First-principles data

We ran r²SCAN on a Zr atom (bonded to 6 O at 1.99 to 2.35 Å and 1 N at 2.62 Å; 2.7 Å into the monoclinic ZrO2(010) from the electrode's outer plane) in a stack of m-ZrO2(010) with TiN(001) top and bottom electrodes (remark: one small model of the interface; the stack has a lower, rebuilt form; the stack's own moments are left out) and found that its Bader charge of Zr (ground state) is 2.63 e and its gain of electrons on the atom with a core hole (in the bands within about 1 eV of the Fermi level) is 0.70.
When a defect pair of a substitutional Se dopant and the O interstitial (Se_{Si}–O_{i}) in Si (charge state +1, Cs symmetry) is calculated with RPBE at r2SCAN's lattice, the mean distance from O to 2 Si neighbours (for the defect's O, 64-site cell, one k-point) is 1.634 Å.
We ran LDA on a 0°-aligned WS2 bilayer undergoing interlayer slip from AbA-BcB to AbA-CaC stacking (-2% equibiaxial strain, bottom-up stacking notation, uppercase anions) (remark: not checked against measurements) and found that its 2D elastic constant C11 of one layer is 183.9 N/m and its 2D elastic constant C12 of one layer is 36.1 N/m.
When the reaction OctPO3H2 → C8H18O3P* + H* (by O-H scission, opening one of the surface's Si-O bonds; OctPO3H2 = octylphosphonic acid) on amorphous SiO2 with 4.1 OH per 100 Å² of surface (in-plane cell area 2.90 nm²) is calculated with rev-vdW-DF2//r2SCAN+rVV10 (remark: not checked against measurements; one patch of a glass that a learned potential made; the slab has a lower form), the reaction energy (from the separated reactants to the adsorbed products) is -1.59 eV.
When Cd-doped polar orthorhombic Hf0.5Zr0.5O2 (Pca2₁) with Cd on 6.25% of cation sites and charge-compensating vacancies on 3.12% of O sites (zero stress, one Hf15Zr15Cd2O62 SQS supercell, coherent switching, oxygen moving across the cation planes, Pbcm pathway) is calculated with r2SCAN+rVV10 (remark: this method missed its lab check; real films switch at far lower fields), the intrinsic coercive field from the path's steepest slope (forward) is 17.4 MV/cm and the intrinsic coercive field from the path's steepest slope (backward) is 17.3 MV/cm.
We ran PBEsol + a Boltzmann size-effect model on alpha-Al3Y (monocrystalline, zero surface specularity, mean over crystallographic orientations) (remark: not checked against measurements; its bulk resistivity comes from a calculation that missed its lab check) and found that its thin-film resistivity at 295 K (5 nm thick) is 38.5 μΩ cm, its thin-film resistivity at 295 K (10 nm thick) is 29.4 μΩ cm, its thin-film resistivity at 295 K (20 nm thick) is 24.4 μΩ cm and its thin-film resistivity at 295 K (50 nm thick) is 21.5 μΩ cm.
When MoO2Cl2* + B* → MoO2Cl* + BCl* on Mo(110) is calculated with harmonic transition-state theory on optB88-vdW//rev-vdW-DF2 (remark: the same calculation in rev-vdW-DF2 missed its lab check on barriers), the log10 of the forward rate constant in s⁻¹ (200 °C, per site at unit coverages) is 2.9, the log10 of the forward rate constant in s⁻¹ (300 °C, per site at unit coverages) is 4.7, the log10 of the forward rate constant in s⁻¹ (400 °C, per site at unit coverages) is 5.9 and the log10 of the backward rate constant in s⁻¹ (300 °C, per site at unit coverages) is 6.2.
We ran r2SCAN + defect scattering theory on off-center O_Ir in cubic Ir (Fm-3m) and found that its residual resistivity in the dilute limit is 5.18 μΩ cm per at.%.
We ran r²SCAN on an In atom (bonded to 4 O; to 5 O without the defect; 2.46 Å from the defect) at an O vacancy holding one H (charge +1; as H on metal; the missing O was bonded to 2 In and 1 Ga; nearest metals Ga at 1.9 Å, In at 2.1 Å, In at 2.5 Å, Ga at 3.3 Å and In at 3.7 Å) in reduced-density amorphous InGaZnO4 (ρ = 4.75 g cm⁻³) (remark: such values missed their lab check, which had only other elements; a learned potential made the glass) and found that its quadrupole coupling C_Q of ¹¹⁵In is -192 MHz and its field-gradient asymmetry η is 0.66.
We ran r2SCAN-D4//ωB97X-D3(BJ) on gaseous RhCl(NH2)⁻ (triplet, anion of: amidochlororhodium) (remark: the singlet is spin-contaminated, so the true gap is probably about twice this) and found that its electronic energy of the singlet relative to the triplet is 0.34 eV.
We ran ωB97X-D3(BJ) on gaseous YCl2(OMe)⁺ (doublet, cation of: dichloro(methoxo)yttrium) and found that its Y-Cl distance (center to ligand) is 2.371 Å, its Y-O distance is 2.266 Å, its Cl-Y-Cl angle is 117 degrees, its smallest Cl-Y-O angle is 98 degrees and its largest Cl-Y-O angle is 100 degrees.
When Cl on an outer site of N in free-standing monolayer MoSi2N4 is calculated with rev-vdW-DF2 (remark: not checked against measurements), the formation energy when neutral (from Cl2 gas and N2 gas) is 3.31 eV.